First-principles data

Tl2HgF8 (C2/m, No. 12); r2SCAN; shortest Hg–F distance 2.12 Å; shortest Tl–F distance 2.14 Å
YCoRu2C (P4/mmm, No. 123); r2SCAN; shortest Co–C distance 1.96 Å; shortest Ru–C distance 2.08 Å; shortest Y–Ru distance 2.86 Å
VAlGe (P4/nmm, No. 129); r2SCAN; shortest Al–Ge distance 2.52 Å; shortest V–Ge distance 2.61 Å
Nb2BeB (Amm2, No. 38); r2SCAN; shortest Be–B distance 2.00 Å; shortest Nb–B distance 2.45 Å; shortest Nb–Be distance 2.46 Å
CrAs4 (C2/c, No. 15); r2SCAN; nearest-neighbour As–As distance 2.40 Å; shortest Cr–As distance 2.48 Å
Ca5UN4 (C2/m, No. 12); r2SCAN; shortest U–N distance 2.24 Å; shortest Ca–N distance 2.41 Å
ErNi4B (P6/mmm, No. 191); r2SCAN; shortest Ni–B distance 2.02 Å; nearest-neighbour Ni–Ni distance 2.45 Å; shortest Er–B distance 2.83 Å; shortest Er–Ni distance 2.83 Å
Yb2PdWO6 (C2/m, No. 12); r²SCAN+U; shortest W–O distance 1.89 Å; shortest Pd–O distance 2.19 Å; shortest Yb–O distance 2.19 Å